First-principles data

[r²SCAN] TaAl3 in I4/mmm, D022 structure, under a constant hydrostatic pressure of 8 GPa, in shear on (001) along [010], other stresses relaxed, stress and strain counted from the hydrostatic state: separation of the tantalum–aluminum neighbours most extended by the load when sheared to 0% strain = 2.812 Å, separation of the tantalum–aluminum neighbours most extended by the load when sheared to 1.4% strain = 2.834 Å, separation of the tantalum–aluminum neighbours most extended by the load when sheared to 3.5% strain = 2.868 Å, separation of the tantalum–aluminum neighbours most extended by the load when sheared to 7% strain = 2.930 Å, separation of the tantalum–aluminum neighbours most extended by the load when sheared to 10.5% strain = 2.999 Å, separation of the tantalum–aluminum neighbours most extended by the load when sheared to 14% strain = 3.075 Å